Computed values

TiSc5As6 (space group C2/m, no. 12), (0 1 0) facet, 11.4 Å slab by HSE06 → density of states N(E) averaged over approximately EF ± 0.2 eV 0.236 states/eV per atom
Al3In4P4As3 (space group Cm, no. 8), Se-for-As substitution (site 2 of 3), substitution level 1/9 by SCAN+rVV10 (remark: doubtful: it includes the strain energy of another functional's geometry) → substitutional energy 0.41 eV
Au2Ag7InSn2 (space group Amm2), neutral Sn vacancy (next to 6 Ag, 2 In and 4 Sn), 36-atom cell, from the pure elements by vdW-DF3-opt1 (remark: doubtful: it includes the strain energy of another functional's geometry) → defect formation enthalpy ΔHf -0.41 eV
ordered GeS0.5Te0.5 (space group P2_1/m, no. 11), (0 1 0) facet, 10.0 Å slab by PBEsol → CBM depth below vacuum 4.28 eV